Task: estimate the DFT (r2SCAN) result for Sr2Pd2Au2Si3Ge (No. 5).
Answer: mean distance from Si to its 5 nearest neighbours 2.505 Å and mean distance from Ge to its 5 nearest neighbours 2.607 Å